First-principles data

At the PBEsol + spin-orbit coupling level, HfTiB4 (P6/mmm) shows a resistivity rise at 300 K of 0.53 % per K, a resistivity at 77 K of 0.31 μΩ cm, a resistivity of 8nm wire along best of three axes at 300 K of 26 μΩ cm, a current weighted mean free path at 300 K of 41 nm, a Drude lifetime at 300 K of 51 fs and an electronic thermal conductivity by Wiedemann Franz at 300 K of 120 W/(m K). According to r2SCAN, C36 NbZn2 has a resistivity rise at 300 K of 0.37 % per K, a resistivity at 77 K of 4.8 μΩ cm, a resistivity of 8nm wire along best of three axes at 300 K of 78 μΩ cm, a current weighted mean free path at 300 K of 10 nm, a Drude lifetime at 300 K of 22 fs and an electronic thermal conductivity by Wiedemann Franz at 300 K of 20 W/(m K). According to r2SCAN, hcp Re (P63/mmc) has a resistivity rise at 300 K of 0.35 % per K, a resistivity at 77 K of 2.6 μΩ cm, a resistivity of 8nm wire along best of three axes at 300 K of 18 μΩ cm, a current weighted mean free path at 300 K of 4.8 nm, a Drude lifetime at 300 K of 5.5 fs and an electronic thermal conductivity by Wiedemann Franz at 300 K of 49 W/(m K). According to r2SCAN, Mg2PtAg (Fm-3m) has a resistivity rise at 300 K of 0.35 % per K, a resistivity at 77 K of 0.93 μΩ cm, a resistivity of 8nm wire along best of three axes at 300 K of 16 μΩ cm, a current weighted mean free path at 300 K of 22 nm, a Drude lifetime at 300 K of 17 fs and an electronic thermal conductivity by Wiedemann Franz at 300 K of 160 W/(m K). At the r2SCAN level, Hf6NiSb2 (P-62m) shows a resistivity rise at 300 K of 0.35 % per K, a resistivity at 77 K of 8.4 μΩ cm, a resistivity of 8nm wire along best of three axes at 300 K of 21 μΩ cm, a current weighted mean free path at 300 K of 4.3 nm, a Drude lifetime at 300 K of 9.8 fs and an electronic thermal conductivity by Wiedemann Franz at 300 K of 16 W/(m K). At the r2SCAN level, L10 PtZn shows a resistivity rise at 300 K of 0.35 % per K, a resistivity at 77 K of 0.60 μΩ cm, a resistivity of 8nm wire along best of three axes at 300 K of 12 μΩ cm, a current weighted mean free path at 300 K of 37 nm, a Drude lifetime at 300 K of 27 fs and an electronic thermal conductivity by Wiedemann Franz at 300 K of 230 W/(m K). According to r2SCAN, Ta8Rh (I4/mmm) has a resistivity rise at 300 K of 0.35 % per K, a resistivity at 77 K of 4.2 μΩ cm, a resistivity of 8nm wire along best of three axes at 300 K of 20 μΩ cm, a current weighted mean free path at 300 K of 4.7 nm, a Drude lifetime at 300 K of 7.8 fs and an electronic thermal conductivity by Wiedemann Franz at 300 K of 31 W/(m K). According to r2SCAN, Sc3As2Te (I4/mmm) has a resistivity rise at 300 K of 0.37 % per K, a resistivity at 77 K of 2.8 μΩ cm, a resistivity of 8nm wire along best of three axes at 300 K of 39 μΩ cm, a current weighted mean free path at 300 K of 9.9 nm, a Drude lifetime at 300 K of 15 fs and an electronic thermal conductivity by Wiedemann Franz at 300 K of 34 W/(m K).